Computed values

Ca4GaSn3 (space group Pmm2) | r²SCAN | D_calc: 4.14 g/cm^3 | energy relative to the most stable decomposition products: 7 meV per atom | cohesion energy: 3.34 eV per atom | N(EF): 0.24 per eV per atom